First-principles data

r²SCAN run on Ga₉Ag₂Ca₃ (031) in Pmmn, No. 59 finished: surface energy per unit area = 0.88 J/m²
r²SCAN run on Ba3FeN3 in P63/m, (0001) surface finished: surface energy per unit area = 0.55 J/m²
r2SCAN+rVV10 run on SrZnBi2 in I4/mmm, (118) surface finished: surface energy per unit area = 0.65 J/m²
r²SCAN run on AgPd₂Mg (114) in I4/mmm, No. 139 finished: surface energy per unit area = 1.24 J/m²